Computed values

* Sr3Pt4Al4(110) surface (I-43m), Pt-terminated, with Al beneath: r²SCAN WF 4.16 eV
* ErZn12(100) surface (I4/mmm), ErZn4-terminated, with Zn beneath: r²SCAN WF 4.41 eV
* La2Y3Ni2(001) surface (C2/m), terminated by a half-occupied layer of Y, with La beneath: r²SCAN WF 3.03 eV
* Ti3Zn3N(100) surface (Fd-3m), Ti-terminated, with 2 Zn beneath: r²SCAN WF 4.13 eV
* Pr3Ag4Sn4(001) surface (Immm), PrSn2-terminated, with Pr beneath: r²SCAN WF 4.30 eV
* La2NiRh2(001) surface (Cmce), terminated by a half-occupied layer of La, with Ni beneath: r²SCAN WF 2.86 eV
* CaNi2Ge2(001) surface (I4/mmm), Ge-terminated, with 2 Ni beneath: r²SCAN WF 4.56 eV
* YPdPtSi2(001) surface (P4/nmm), Si-terminated, with 2 Pd beneath: r²SCAN WF 4.60 eV
* Cu2GaAl3(100) surface (P-4m2), terminated by a half-occupied layer of CuGaAl, with CuAl2 beneath: r²SCAN WF 4.43 eV
* Mn2TiV3(PO4)6(01-12) surface (R3), terminated by a half-occupied layer of Mn, with 2 O beneath: r²SCAN WF 6.23 eV
* Sc5As2Se(100) surface (Pnma), terminated by 2 As, with Sc beneath: r²SCAN WF 3.40 eV
* ErNiSn(001) surface (Pnma), Er-terminated, with NiSn beneath: r²SCAN WF 3.29 eV
* ternary skutterudite Rh2Ge3Se3 (R-3), (11-20) surface, ending in Se over Ge2Se2: r²SCAN WF 4.83 eV
* BaMgSi(101) surface (P4/nmm), Ba-terminated, with Mg beneath: r²SCAN WF 1.84 eV
* HfZrMnRh(001) surface (P4mm), Rh-terminated, with Hf beneath: r²SCAN WF 3.91 eV
* Mg2Ga5(100) surface (I4/mmm), MgGa-terminated, with 3 Ga beneath: r²SCAN WF 3.54 eV
* PdSn2(001) surface (I4_1/acd), Pd-terminated, with 2 Sn beneath: r²SCAN WF 4.18 eV
* Ti3W(100) surface (Fm-3m), terminated by 2 Ti, with TiW beneath: r²SCAN WF 3.33 eV
* Ag3Sn(110) surface (Fm-3m), Ag3Sn-terminated, with Ag3Sn beneath: r²SCAN WF 4.47 eV
* LaNiP (P63/mmc), (0001) surface, ending in half a plane of La over NiP: r²SCAN WF 2.13 eV
* Ni3Cu (P-6m2), (10-10) surface, ending in Cu over 2 Ni: r²SCAN WF 4.76 eV
* La2Ni3(110) surface (Cmce), terminated by a half-occupied layer of Ni, with LaNi beneath: r²SCAN WF 2.72 eV
* TiAu2Zn(100) surface (Fm-3m), terminated by 2 Au, with TiZn beneath: r²SCAN WF 4.91 eV
* Sc4S3(110) surface (Cmmm), terminated by a half-occupied layer of S, with 2 Sc beneath: r²SCAN WF 4.37 eV